First-principles data

With r2SCAN+rVV10, we obtain for a substrate-free Hf$_{0.5}$Zr$_{0.5}$O$_{2}$ film 8 cation layers thick, cut parallel to the ($\bar{1}$11) plane of the monoclinic P21/c crystal (bare, with alternating planes of hafnium and zirconium) (remark: the same calculation in HSE06 missed its lab check; the k-mesh can miss a band edge) an E$_{vac}$ − E$_{VBM}$(bulk) on the side with the higher vacuum level of 7.24 eV and an ionisation energy I from bulk E$_{v}$ at the face with lower E$_{vac}$ of 7.21 eV.

With HSE06 on r2SCAN+rVV10 geometries, we obtain for a free-standing (-101) film of 5 cation layers cut from monoclinic (P21/c) HfO2 (bare) (remark: not checked against measurements; the k-mesh can miss a band edge) an energy from the valence band maximum to the vacuum level (average of both surfaces) of 7.58 eV, a mean electron affinity of the two faces of 2.07 eV and a calculated band gap (counting any surface states) of 5.51 eV.

With r2SCAN+rVV10, we obtain for a free-standing (112) film of 8 cation layers cut from tetragonal (P42/nmc) ZrO2 (indexed on a 3.6 × 3.6 × 5.2 Å cell, at +3% biaxial strain, bare) (remark: not checked against measurements; it may have no barrier to the lower form; only metastable; the k-mesh can miss a band edge) an energy from the valence band maximum to the vacuum level (average of both surfaces) of 5.96 eV, a mean electron affinity of the two faces of 1.93 eV and a calculated band gap (counting any surface states) of 4.03 eV.